1. PbTiO3 (perovskite), coherently strained (001) film, biaxial ε_∥ = -3%, P4mm symmetry: r2SCAN+rVV10 (remark: not checked against measurements; functionals give different forms of the perovskite cell) O contribution to the valence band maximum 0.66, Pb contribution to the valence band maximum 0.33, Ti weight at the conduction band minimum (CBM) 0.98
2. NaTaO3 (perovskite), (001) film, -1% biaxial epitaxial strain, Pnma: r2SCAN+rVV10 (remark: not checked against measurements) O contribution to the valence band maximum 0.98, Ta weight at the conduction band minimum (CBM) 0.95, O weight at the conduction band minimum (CBM) 0.05
3. superlattice built from repeated rutile TiO2/GeO2 (100) bilayers, (m, n) = (3, 3) cation layers, stress σ = 0, space group P2/m: r2SCAN+rVV10 (remark: not checked against measurements) O contribution to the valence band maximum 0.99, Ti weight at the conduction band minimum (CBM) 0.81, Ge weight at the conduction band minimum (CBM) 0.10, O weight at the conduction band minimum (CBM) 0.09
4. rutile TiO2 supercell (8 formula units) containing 1 oxygen vacancy and 1 Mg substituting for Ti, most stable configuration found, (001)-oriented film, -2% in-plane biaxial strain, Cm symmetry: r2SCAN+rVV10 (remark: not checked against measurements) O contribution to the valence band maximum 0.98, Ti weight at the conduction band minimum (CBM) 0.93, O weight at the conduction band minimum (CBM) 0.07
5. anatase cell of 16 TiO2 units in which erbium replaces 2 of the titanium atoms and 1 oxygen atom is missing, lowest in energy of the arrangements tried, cell shape and volume relaxed, space group P1: r2SCAN+rVV10 (remark: not checked against measurements; the anatase cell is probably only metastable; 4f levels left out) O contribution to the valence band maximum 0.95, Ti weight at the conduction band minimum (CBM) 0.96
6. Si-substituted anatase TiO2 (1 Si on Ti sites per 8 formula units), coherently strained (001) film, biaxial ε_∥ = 0%, P-42m symmetry: r2SCAN+rVV10 (remark: not checked against measurements) O contribution to the valence band maximum 0.95, Ti contribution to the valence band maximum 0.05, Ti weight at the conduction band minimum (CBM) 0.98
7. anatase cell of 16 TiO2 units in which fluorine replaces 4 of the oxygen atoms and 1 titanium atom is missing, lowest in energy of the arrangements tried, cell shape and volume relaxed, space group C2: r2SCAN+rVV10 (remark: not checked against measurements) O contribution to the valence band maximum 0.95, Ti weight at the conduction band minimum (CBM) 0.97
8. Ba-substituted perovskite SrTiO3 (3 Ba on Sr sites per 4 formula units), lowest arrangement found, (110) film clamped to the lattice of SrRuO3, space group Pmm2: r2SCAN+rVV10 (remark: not checked against measurements; for one orientation of the dopants) O contribution to the valence band maximum 0.99, Ti weight at the conduction band minimum (CBM) 0.93, O weight at the conduction band minimum (CBM) 0.05
9. Al-substituted rutile TiO2 with interstitial lithium (16-f.u. supercell, 1 Al_Ti, 1 Li_i), most stable configuration found, cell and ions fully relaxed, Cm symmetry: r2SCAN+rVV10 (remark: not checked against measurements; the rutile cell can't hold a distortion that may lower it) O contribution to the valence band maximum 0.98, Ti weight at the conduction band minimum (CBM) 0.94, O weight at the conduction band minimum (CBM) 0.06
10. perovskite LaLuO3, (001) film at -2% biaxial strain, space group P21/m: r2SCAN+rVV10 (remark: not checked against measurements; 4f levels left out) O contribution to the valence band maximum 0.91, Lu contribution to the valence band maximum 0.08, La weight at the conduction band minimum (CBM) 0.67, Lu weight at the conduction band minimum (CBM) 0.30
11. rutile phase of TiO2, (111) epilayer at 25% of the pseudomorphic strain on WO2, SG C2/c: r2SCAN+rVV10 (remark: not checked against measurements) O contribution to the valence band maximum 0.96, Ti weight at the conduction band minimum (CBM) 0.96
12. CaHfO3 (perovskite), (110) film, -2% biaxial epitaxial strain, Pnma: r2SCAN+rVV10 (remark: not checked against measurements) O contribution to the valence band maximum 0.94, Hf contribution to the valence band maximum 0.05, Hf weight at the conduction band minimum (CBM) 0.85, O weight at the conduction band minimum (CBM) 0.08, Ca weight at the conduction band minimum (CBM) 0.07
13. perovskite SrTiO3 with 1 Ga and 1 Nb both substituting for Ti per 4 formula units, lowest in energy of the arrangements tried, cell shape and volume relaxed, space group P4: r2SCAN+rVV10 (remark: not checked against measurements) O contribution to the valence band maximum 0.97, Ti weight at the conduction band minimum (CBM) 0.57, Nb weight at the conduction band minimum (CBM) 0.39
14. rutile TiO2 supercell (8 formula units) containing 1 oxygen vacancy and 2 Sc substituting for Ti, lowest-energy configuration found, (110) film epitaxially strained to SnO2, space group Cm: r2SCAN+rVV10 (remark: not checked against measurements; for one orientation of the dopants) O contribution to the valence band maximum 0.99, Ti weight at the conduction band minimum (CBM) 0.91, O weight at the conduction band minimum (CBM) 0.07
15. anatase TiO2 with 1 Al for Ti and 1 F for O in 8 formula units, lowest arrangement found, stress-free, space group Cm: r2SCAN+rVV10 (remark: not checked against measurements) O contribution to the valence band maximum 0.98, Ti weight at the conduction band minimum (CBM) 0.98
16. rutile TiO2 with 4 Si for Ti in 8 formula units, one quasi-random cell, stress-free, space group Cm: r2SCAN+rVV10 (remark: not checked against measurements) O contribution to the valence band maximum 0.99, Ti weight at the conduction band minimum (CBM) 0.87, O weight at the conduction band minimum (CBM) 0.10
17. CaTiO3 (perovskite), coherently strained (110) film, biaxial ε_∥ = 0%, P-1 symmetry: r2SCAN+rVV10 (remark: not checked against measurements) O contribution to the valence band maximum 0.96, Ti weight at the conduction band minimum (CBM) 0.94, O weight at the conduction band minimum (CBM) 0.05
18. TiO2 crystallized in the anatase phase, coherently strained (001) film, biaxial ε_∥ = +2%, I41/amd symmetry: r2SCAN+rVV10 (remark: not checked against measurements) O contribution to the valence band maximum 0.97, Ti weight at the conduction band minimum (CBM) 0.98
19. rutile phase of TiO2, (111) epilayer at 25% of the pseudomorphic strain on RhO2, SG C2/m: r2SCAN+rVV10 (remark: not checked against measurements; its symmetry isn't settled) O contribution to the valence band maximum 0.97, Ti weight at the conduction band minimum (CBM) 0.97
20. anatase TiO2 with 1 Sn for Ti in 8 formula units, (001) film at 0% biaxial strain, space group P-42m: r2SCAN+rVV10 (remark: not checked against measurements) O contribution to the valence band maximum 0.97, Ti weight at the conduction band minimum (CBM) 0.98
21. rutile-type TiO2 with 1 Y and 1 Ta substituted on the Ti sublattice per 8-formula-unit cell, most stable configuration found, cell and ions fully relaxed, Cm symmetry: r2SCAN+rVV10 (remark: not checked against measurements) O contribution to the valence band maximum 0.98, Ti weight at the conduction band minimum (CBM) 0.92
22. rutile-type TiO2 with 1 Ge substituted for Ti per 16 formula units, stress-free, space group Fmmm: r2SCAN+rVV10 (remark: not checked against measurements) O contribution to the valence band maximum 0.97, Ti weight at the conduction band minimum (CBM) 0.93
23. Zr-substituted anatase TiO2 (1 Zr on Ti sites per 8 formula units), (001) film, +2% epitaxial strain, P2 structure: r2SCAN+rVV10 (remark: not checked against measurements) O contribution to the valence band maximum 0.97, Ti weight at the conduction band minimum (CBM) 0.95, O weight at the conduction band minimum (CBM) 0.05
24. Ca-substituted perovskite BaZrO3 (4 Ca on Ba sites per 8 formula units), one quasi-random cell, stress-free, space group Pm: r2SCAN+rVV10 (remark: not checked against measurements) O contribution to the valence band maximum 0.95, Zr weight at the conduction band minimum (CBM) 0.84, O weight at the conduction band minimum (CBM) 0.06, Ca weight at the conduction band minimum (CBM) 0.05
25. SrTiO3 (perovskite), (111) epi layer, fully strained to SrIrO3, sp. gr. C1c1: r2SCAN+rVV10 (remark: not checked against measurements) O contribution to the valence band maximum 0.98, Ti weight at the conduction band minimum (CBM) 0.92, O weight at the conduction band minimum (CBM) 0.05
26. rutile TiO2 codoped with 1 Y_Ti and 1 F_O per 8 f.u., most stable configuration found, cell and ions fully relaxed, Cm symmetry: r2SCAN+rVV10 (remark: not checked against measurements) O contribution to the valence band maximum 0.97, Ti weight at the conduction band minimum (CBM) 0.95
27. Ruddlesden-Popper-type Ba2ZrO4, coherently strained (001) film, biaxial ε_∥ = +2%, P42/ncm symmetry: r2SCAN+rVV10 (remark: not checked against measurements) O contribution to the valence band maximum 0.93, Ba contribution to the valence band maximum 0.06, Zr weight at the conduction band minimum (CBM) 0.90, Ba weight at the conduction band minimum (CBM) 0.07
28. Ruddlesden-Popper Sr2TiO4 with 1 Ca for Sr in 4 formula units, stress-free, space group Cm: r2SCAN+rVV10 (remark: not checked against measurements) O contribution to the valence band maximum 0.97, Ti weight at the conduction band minimum (CBM) 0.95
29. anatase TiO2 with 1 Mg for Ti and 2 interstitial H in 8 formula units, lowest arrangement found, stress-free, space group P1: r2SCAN+rVV10 (remark: not checked against measurements) O contribution to the valence band maximum 0.97, Ti weight at the conduction band minimum (CBM) 0.98
30. Ruddlesden-Popper Sr3Ti2O7 with 1 La for Sr and 1 Na for Sr in 2 formula units, lowest arrangement found, stress-free, space group P1: r2SCAN+rVV10 (remark: not checked against measurements) O contribution to the valence band maximum 0.97, Ti weight at the conduction band minimum (CBM) 0.95
31. SrTiO3 (perovskite), (111) epi layer, fully strained to SrRuO3, sp. gr. C1c1: r2SCAN+rVV10 (remark: not checked against measurements) O contribution to the valence band maximum 0.98, Ti weight at the conduction band minimum (CBM) 0.93
32. rutile TiO2 with 2 Al for Ti and 1 O vacancy in 8 formula units, lowest arrangement found, (110) film clamped to the lattice of RuO2, space group Cm: r2SCAN+rVV10 (remark: not checked against measurements) O contribution to the valence band maximum 0.98, Ti weight at the conduction band minimum (CBM) 0.91, O weight at the conduction band minimum (CBM) 0.09